Computed values

Q: What does r2SCAN+rVV10 give for Be substituting for Sn (site 1 of 2) in FeSn2 [Fmmm] (1 in 24)?
A: The near-Fermi-level density of states (DOS, window half-width ≈ 0.4 eV) is 0.411 states/eV per atom, the spin polarization near the Fermi level is -0.09 %, the net spin magnetization integrated over the cell is 0.278 μB and the maximum site-projected spin moment is 2.535 μB.

Q: What does HSE06 give for the (110) facet of WVO₄ [I4₁md] (slab thickness = 4.7 Å)?
A: The electron affinity is 4.60 eV.

Task: estimate the r2SCAN result for Mo_Ti (next to 6 Al, 2 Cu and 4 Ti) in Ti₆CuAl₅ [Cmmm] (1-in-18 replacement).
Answer: substitution energy E_sub 0.19 eV

Q: What does HSE06 give for neutral Kᵢ in K₂P₃ [Fddd] (40-atom cell, P-rich growth conditions) (remark: doubtful: it includes the strain energy of another functional's geometry)?
A: The E_form is 2.59 eV.